Computed values

rev-vdW-DF2 gives Sr6IrRhC6P4N2 (Pm) (remark: doubtful: it includes the strain energy of another functional's geometry) a ΔE_mix vs. Pm Sr3IrC3P2N and Pm Sr3RhC3P2N of -6.853 meV per atom.